Formula  Case  Theory  Remark  Arrhenius activation energy of desorption of the gaseous product (250 °C) [eV]  Log10 of the rate constant of desorption of the gaseous product in s⁻¹ (250 °C)
methylated amorphous SiO2 (a model of SiOCH), with 2.8 Si-CH3 and 1.4 OH per nm²  reaction O-H* + Hf(NMe2)4 → O-Hf(NMe2)3* + HNMe2 (Hf(NMe2)4 = tetrakis(dimethylamido)hafnium), 1.45 nm² cell, gas at 10 Pa  transition-state theory on optB88-vdW//r2SCAN+rVV10  not checked against measurements; an upper limit; one patch of a glass that a learned potential made; the slab may have a lower form  0.73  10.7